| Compound | Symmetry | System | Method | Remark | Result | measured |
|---|---|---|---|---|---|---|
| CuNi | P4/mmm | (110) surface, 5.3 Å film | GGA-PBEsol | - | nearest-neighbor distance averaged over all atoms 2.432 Å; film thickness t from the outermost nuclear positions 3.544 Å; minimum nearest-neighbour distance 2.381 Å | - |
| Ni<sub>2</sub>GeSi | Pmn2<sub>1</sub>, orthorhombic | - | MACE-MPA-0 (machine-learned potential) | - | formation enthalpy -0.41 eV atom⁻¹ | - |
| In | Im-3m, cubic | - | GGA-PBEsol | - | average DOS within approximately ±0.2 eV of the Fermi level 0.469 states/eV per atom; mean Fermi speed 14.49 10⁵ m/s | - |
| B6N5P | R3 | neutral B vacancy (site 4 of 4), 48-atom cell, from the pure elements | r²SCAN | - | E<sub>f</sub> 5.03 eV | - |
| GeSiO<sub>4</sub> | C222<sub>1</sub>, orthorhombic | (110) surface plane, d<sub>slab</sub> = 15.0 Å | LAK | doubtful: it includes the strain energy of another functional's geometry | E<sub>surf</sub> 1.16 J/m2 | - |
| KNi<sub>2</sub>Se<sub>2</sub> | I4/mmm, tetragonal | (100) surface plane, d<sub>slab</sub> = 7.7 Å | GGA-PBEsol | - | average DOS within approximately ±0.2 eV of the Fermi level 1.037 states/eV per atom | - |
| Pb5S4Se | I4/mmm | (100) surface, 8.3 Å film | vdW-DF-C09 | - | electron affinity 3.47 eV | - |
| chalcopyrite CuGaSe<sub>2</sub> | I-42d, tetragonal | (110) surface plane, d<sub>slab</sub> = 12.0 Å | GGA-PBE | - | electron affinity 4.33 eV | CuGaSe2 (I-42d): electron affinity = 4 eV |
| Ir<sub>2</sub>PdNi<sub>3</sub>Si<sub>3</sub> | Amm2, orthorhombic | - | r2SCAN+rVV10 | - | computed electronic band gap 0.00 eV | - |
| CaO | - | (110) surface plane, d<sub>slab</sub> = 6.8 Å | PBE+D3(BJ) | - | computed lowest direct band-gap energy E<sub>dir</sub> 2.236 eV | bulk CaO (NaCl type, Fm-3m): smallest direct gap = 6.88 eV (single crystal, 2 K, direct gap at X point) |
| TaVRu<sub>2</sub> | P4/mmm, tetragonal | - | GGA-PBEsol | without LO-TO splitting | highest phonon wavenumber at q = 0 (without LO–TO splitting) 252 cm⁻¹ | - |
| YAlSc<sub>4</sub>In<sub>2</sub>N<sub>8</sub> | C2/m, monoclinic | - | r²SCAN | - | volume per atom 11.8 Å3/atom | - |
| InGa2AlO6 | R3 | - | GGA-PBEsol | - | volume per atom 10.1 Å3/atom | - |
| Mg<sub>2</sub>SnGeO<sub>6</sub> | Cm, monoclinic | - | GGA-PBEsol | doubtful: this method may have relaxed the cell to another structure than the given one | effective mass of electrons 0.28 m_0 | - |
| InN | F-43m, cubic | (110) surface plane, d<sub>slab</sub> = 8.9 Å | revTPSS | - | ionisation energy 5.17 eV | - |
| AlNbO4 | I-4m2 | neutral O interstitial, 30-atom cell, from the pure elements | MACE-MPA-0 (machine-learned potential) | - | E<sub>f</sub> 1.61 eV | - |